DFT results

the (11$\bar{2}$0) IGZO surface [R3m, no. 160] (5.0 Å film) was studied in r2SCAN meta-GGA (remark: doubtful: the cell's symmetry or starting geometry may have kept it from a lower structure), where its surface energy equals 1.35 J/m². Within DFT (PBE), the (010) InAl$_{4}$As$_{4}$Sb surface [Imm2, no. 44] (6.2 Å film) (remark: doubtful: it includes the strain energy of another functional's geometry) is found to have a surface energy of 0.67 J/m². the (010) CaMgF$_{4}$ surface [Cmmm, no. 65] (7.1 Å film) was studied in PBE+D3 (remark: doubtful: the cell isn't fully relaxed), where its surface energy equals 0.62 J/m². Within DFT (PBE), the (001) Au$_{2}$Ni$_{3}$Sn$_{2}$ surface [C2/m, no. 12] (10.0 Å film) is found to have a surface energy of 0.96 J/m². Within SevenNet-0 (machine-learned potential), the (11$\bar{2}$0) ScInAlN$_{3}$ surface [P3m1, no. 156] (7.8 Å film) is found to have a surface energy of 1.57 J/m². Within DFT (PBE), the (100) surface of NbMnGe4 [C2/m] (12.6 Å film) is found to have a surface energy of 0.85 J/m². Within vdW-DF2, the (010) strontium sulfite surface [P2$_{1}$/m, no. 11] (15.7 Å film) is found to have a surface energy of 0.77 J/m². the (010) W$_{3}$Re surface [Immm, no. 71] (4.4 Å film) was studied in DFT (PBEsol), where its surface energy equals 3.22 J/m². Within vdW-DF2, the (010) TiGeO$_{4}$ surface [Cmmm, no. 65] (16.3 Å film) (remark: doubtful: it includes the strain energy of another functional's geometry) is found to have a surface energy of 0.97 J/m². Within vdW-DF-cx, the (11$\bar{2}$0) GaBN$_{2}$ surface [P3m1, no. 156] (4.3 Å film) (remark: doubtful: it includes the strain energy of another functional's geometry) is found to have a surface energy of 1.46 J/m². Within PET-OMat-S+D3(BJ) (machine-learned potential), the (11$\bar{2}$0) zinc germanium nitride surface [R3m, no. 160] (8.1 Å film) is found to have a surface energy of 1.53 J/m². Within r2SCAN meta-GGA, the (110) Al$_{2}$MnCu surface [P4/mmm, no. 123] (4.0 Å film) (remark: doubtful: it includes the strain energy of another functional's geometry) is found to have a surface energy of 1.45 J/m². the (100) Os$_{4}$Cd$_{3}$Si$_{3}$ surface [C2/m, no. 12] (21.0 Å film) was studied in r2SCAN meta-GGA, where its surface energy equals 1.27 J/m². The (110) surface of zinc-blende GaAs [F-43m] (12.2 Å film) was studied in DFT-LDA, where its surface energy equals 0.81 J/m². As measured, it has a surface energy of 0.86 J/m² (zinc-blende, (110) face). Within DFT (PBE), the (100) TiVO$_{4}$ surface [Cmmm, no. 65] (6.4 Å film) (remark: doubtful: it includes the strain energy of another functional's geometry) is found to have a surface energy of 0.18 J/m². the (11$\bar{2}$0) AgIn surface [P$\bar{6}$m2, no. 187] (4.8 Å film) was studied in DFT (PBEsol), where its surface energy equals 0.73 J/m².